Simulation summary

Within r2SCAN, Y3ZnSn3 (C2/m) is found to have a states at the Fermi level per eV per atom of its element (Y 4d) of 0.75, a states at the Fermi level per eV per atom of its element (Zn 3d) of 0.013, a states at the Fermi level per eV per atom of its element (Sn 5s) of 0.017 and a states at the Fermi level per eV per atom of its element (Sn 5p) of 0.24. orthorhombic Hf-Cu-Al compound Hf3Cu2Al3 (Cmcm) was studied in r2SCAN, where its states at the Fermi level per eV per atom of its element (Hf 5d) equals 1.16, its states at the Fermi level per eV per atom of its element (Cu 3d) equals 0.15 and its states at the Fermi level per eV per atom of its element (Al 3p) equals 0.25.